First-principles data

transition-state theory on rev-vdW-DF2//r2SCAN+rVV10 gives the reaction HfCl4 → HfCl3* + Cl* at a full inhibitor layer of acetylacetone (enol) (bound by Hacac → C5H7O2* + ½ H2; 3.4 per nm²), less one molecule per cell, on bare TiN(100) (1.78 nm² cell, gas at 10 Pa) (remark: not checked against measurements; from a constrained structure, not a true saddle; the rate leaves out the wait in a deeper state, so may be far too fast; the top may be a constrained point on the way into the layer; with estimated vibrations) a log10(k_−1/s⁻¹) for the reverse step at 250 °C of -3.2 and a log10 of the probability of reaction per gas-surface collision at 250 °C of 0.0.
transition-state theory on rev-vdW-DF2//r2SCAN+rVV10 predicts that the reaction HfCp2Me2 → Hf(C5H5)2Me* + Me* (HfCp2Me2 = bis(cyclopentadienyl)dimethylhafnium) at a full inhibitor layer of ethanol (bound by EtOH → C2H5O* + ½ H2; 6.7 per nm²), less one molecule per cell, on bare tungsten(110) (1.48 nm² surface unit cell, gas-phase pressure of 10 Pa) (remark: not checked against measurements; a product has no bond to the surface, and might desorb; an unconfirmed saddle; the reference layer relaxed to a lower form; with estimated vibrations) has a log10(k_−1/s⁻¹) for the reverse step at 250 °C of 1.1.